| Crystal | Space group | Theory | Density ρ [g/cm3] | Energy relative to competing phases [meV atom⁻¹] |
|---|---|---|---|---|
| V₅O₁₂ | P2₁/c | r²SCAN+U | 2.97 | 28 |